DFT results

r2SCAN+U run on MgTi2O4 (space group I41/a) finished: ρ_calc = 3.89 g/cm^3, signed distance to the hull of all other phases (positive above) = -13 meV/atom; vs lab value: MgTi2O4 (spinel, Fd-3m): density = 4.05 g/cm³ (pycnometry)
r2SCAN meta-GGA run on Mg2Zn (space group P-3, no. 147) finished: ρ_calc = 3.28 g/cm^3, signed distance to the hull of all other phases (positive above) = 36 meV/atom, energy of cohesion = 1.68 eV atom⁻¹, electronic DOS g(EF) = 0.33 per eV per atom
r2SCAN meta-GGA run on Nb2CSe2 (space group P-3m1, no. 164) finished: ρ_calc = 6.56 g/cm^3, energy of cohesion = 6.01 eV atom⁻¹, electronic DOS g(EF) = 0.20 per eV per atom
r2SCAN+rVV10 run on Hg9Cd5Zn6Te4S16 (space group P-4, no. 81) finished: ρ_calc = 6.32 g/cm^3, energy of cohesion = 2.59 eV atom⁻¹
r2SCAN meta-GGA run on PdTi5Te10 (space group Cm) finished: ρ_calc = 5.84 g/cm^3, energy of cohesion = 3.90 eV atom⁻¹, electronic DOS g(EF) = 0.366 per eV per atom
BEEF-vdW run on TaIrGe (space group F-43m, no. 216) finished: ρ_calc = 13.50 g/cm^3, signed distance to the hull of all other phases (positive above) = -91 meV/atom
r2SCAN meta-GGA run on Cu3TaSe2S2 (space group Cmm2, no. 35) finished: ρ_calc = 5.69 g/cm^3, signed distance to the hull of all other phases (positive above) = -2 meV/atom, energy of cohesion = 4.48 eV atom⁻¹
r2SCAN+rVV10 run on Bi8Mo4O23(O2) (space group P1) finished: ρ_calc = 7.55 g/cm^3, signed distance to the hull of all other phases (positive above) = 75 meV/atom, energy of cohesion = 4.78 eV atom⁻¹
r2SCAN meta-GGA run on PbTh3O8 (space group I-43m, no. 217) finished: ρ_calc = 9.94 g/cm^3, signed distance to the hull of all other phases (positive above) = 73 meV/atom, energy of cohesion = 6.93 eV atom⁻¹
r2SCAN meta-GGA run on LiB3N (space group P-3m1, no. 164) finished: ρ_calc = 2.25 g/cm^3, signed distance to the hull of all other phases (positive above) = 270 meV/atom, energy of cohesion = 5.41 eV atom⁻¹
r2SCAN+rVV10 run on KTl5In6Se12 (space group P4/nbm) finished: ρ_calc = 6.68 g/cm^3, signed distance to the hull of all other phases (positive above) = 0 meV/atom, energy of cohesion = 3.27 eV atom⁻¹
r2SCAN meta-GGA run on Gd8Si8O27 (space group P1, no. 1) finished: ρ_calc = 5.93 g/cm^3, signed distance to the hull of all other phases (positive above) = 36 meV/atom, energy of cohesion = 6.78 eV atom⁻¹
r2SCAN meta-GGA run on Be4Nb4N7 (space group P6_3/m, no. 176) finished: ρ_calc = 6.09 g/cm^3, signed distance to the hull of all other phases (positive above) = 104 meV/atom, energy of cohesion = 6.13 eV atom⁻¹
r2SCAN meta-GGA run on LuZrW3C5 (space group Pmn2_1, no. 31) finished: ρ_calc = 12.82 g/cm^3, signed distance to the hull of all other phases (positive above) = 70 meV/atom, energy of cohesion = 7.56 eV atom⁻¹, electronic DOS g(EF) = 0.38 per eV per atom
DFT (PBEsol) run on RbLa4InTe4 (space group P2/m, no. 10) finished: ρ_calc = 5.92 g/cm^3, signed distance to the hull of all other phases (positive above) = 84 meV/atom, electronic DOS g(EF) = 0.37 per eV per atom
r2SCAN meta-GGA run on Pt11Ge6 (space group P-4m2, no. 115) finished: ρ_calc = 14.63 g/cm^3, signed distance to the hull of all other phases (positive above) = 37 meV/atom, energy of cohesion = 5.44 eV atom⁻¹, electronic DOS g(EF) = 0.31 per eV per atom
r2SCAN meta-GGA run on Cu2W4O11Te2 (space group Ccce) finished: ρ_calc = 7.07 g/cm^3, signed distance to the hull of all other phases (positive above) = 47 meV/atom, energy of cohesion = 5.76 eV atom⁻¹, electronic DOS g(EF) = 0.21 per eV per atom
r2SCAN meta-GGA run on HfTiNbSnB5 (space group Cmcm, no. 63) finished: ρ_calc = 7.86 g/cm^3, signed distance to the hull of all other phases (positive above) = 105 meV/atom, energy of cohesion = 6.56 eV atom⁻¹, electronic DOS g(EF) = 0.20 per eV per atom
r2SCAN meta-GGA run on Bi2O3 (space group I-43d, no. 220) finished: ρ_calc = 7.08 g/cm^3, energy of cohesion = 3.74 eV atom⁻¹; vs lab value: Bi2O3 (P21/c): cohesive energy = 3.61 eV per atom (heats of formation); Bi2O3 (phase not stated): density = 9.044 g/cm³ (from fused basic nitrate)
r2SCAN meta-GGA run on GeTe (space group P42/ncm) finished: ρ_calc = 5.47 g/cm^3, signed distance to the hull of all other phases (positive above) = 91 meV/atom, energy of cohesion = 3.05 eV atom⁻¹; vs lab value: GeTe (R3m): cohesive energy = 589 kJ/mol (heats of formation); GeTe (rhombohedral, low-temperature, R3m): density = 6.2 g/cm³ (experimental density)
HSE06 hybrid DFT run on Al8V7O24(PO4) (space group P1) finished: ρ_calc = 3.46 g/cm^3, signed distance to the hull of all other phases (positive above) = 89 meV/atom
r2SCAN meta-GGA run on NdNi2Ge2 (space group I4/mmm, no. 139) finished: ρ_calc = 8.11 g/cm^3, signed distance to the hull of all other phases (positive above) = -47 meV/atom, electronic DOS g(EF) = 0.66 per eV per atom
r2SCAN meta-GGA run on Rb2PbTiO4 (space group R3m, no. 160) finished: ρ_calc = 4.52 g/cm^3, energy of cohesion = 4.79 eV atom⁻¹
r2SCAN meta-GGA run on Mo2P (space group P21/m) finished: ρ_calc = 8.32 g/cm^3, signed distance to the hull of all other phases (positive above) = 12 meV/atom, energy of cohesion = 5.34 eV atom⁻¹, electronic DOS g(EF) = 0.50 per eV per atom
r2SCAN meta-GGA run on Ti5Hg3B4CN (space group P3m1, no. 156) finished: ρ_calc = 8.63 g/cm^3, signed distance to the hull of all other phases (positive above) = 40 meV/atom, energy of cohesion = 5.34 eV atom⁻¹, electronic DOS g(EF) = 0.38 per eV per atom
r2SCAN meta-GGA run on ThMnSi (space group P4/nmm, no. 129) finished: ρ_calc = 8.40 g/cm^3, signed distance to the hull of all other phases (positive above) = -6 meV/atom, energy of cohesion = 5.17 eV atom⁻¹, electronic DOS g(EF) = 0.43 per eV per atom
r2SCAN meta-GGA run on HfNI (space group Pmmn) finished: ρ_calc = 7.14 g/cm^3, signed distance to the hull of all other phases (positive above) = -128 meV/atom, energy of cohesion = 5.79 eV atom⁻¹
r2SCAN+rVV10 run on Cs2SrNi4Ge4 (space group I4/mmm, no. 139) finished: ρ_calc = 5.00 g/cm^3, signed distance to the hull of all other phases (positive above) = 85 meV/atom, energy of cohesion = 3.90 eV atom⁻¹, electronic DOS g(EF) = 0.64 per eV per atom
r2SCAN meta-GGA run on Ni8Cu3ZnGa2Ge5 (space group Amm2, no. 38) finished: ρ_calc = 8.22 g/cm^3, signed distance to the hull of all other phases (positive above) = 87 meV/atom, energy of cohesion = 4.14 eV atom⁻¹, electronic DOS g(EF) = 0.42 per eV per atom
r2SCAN meta-GGA run on CaAl2SiO6 (space group P21/c) finished: ρ_calc = 3.44 g/cm^3, signed distance to the hull of all other phases (positive above) = 24 meV/atom, energy of cohesion = 6.39 eV atom⁻¹; vs lab value: CaAl2SiO6 (kushiroite, C2/c): density = 3.4 g/cm³
r2SCAN meta-GGA run on Ti18Al5Sb6N9 (space group Cm, no. 8) finished: ρ_calc = 5.36 g/cm^3, signed distance to the hull of all other phases (positive above) = 94 meV/atom, energy of cohesion = 5.36 eV atom⁻¹, electronic DOS g(EF) = 0.45 per eV per atom
r2SCAN meta-GGA run on Ag7ZnMnGa7O8S8 (space group P1) finished: ρ_calc = 5.12 g/cm^3, signed distance to the hull of all other phases (positive above) = 92 meV/atom, energy of cohesion = 3.92 eV atom⁻¹